DFT results

crystal  system  functional  remark  distance from Ge to its nearest bonded Si neighbour [Å]  d<sub>max</sub>(Ge–Si) [Å]  r(Ge-Ge) [Å]  Ge–Si bond length to the adsorbate [Å]
bare Si0.5Ge0.5(100), with buckled dimers (p(2×2))  surface Ge atom (bonded to 2 Si and Ge, and to Si of the adsorbate; 0.5 Å below the adsorbate-free surface's top heavy atom) beside reacted SiH2I2 (split into H2ISi (on Ge and Si) and I (on Si)), coverage 0.82 per nm²  r2SCAN+rVV10  one random arrangement of the alloy; other products may be lower  2.40  2.47  2.46  2.38